Simulation summary

compound  case  method  remark  infrared intensity per cell for polarization perpendicular to the surface [km/mol]
(101)-oriented alpha-cristobalite SiO2 with 4.9 Q3 Si-OH surface sites per nm²  band of the O-H stretch of OH bonded to Hf and Si (one mode per cell) at the reacting site before the step Hf-O-H* + SiMe3(NMe2) → Hf-O-SiMe3* + HNMe2 (earlier: HfCl4 binds at O-H and loses Cl as HCl, then H2O replaces the grafted group's Cl with OH, releasing HCl (three times)), 1.6 nm² cell  rev-vdW-DF2  not checked against measurements  13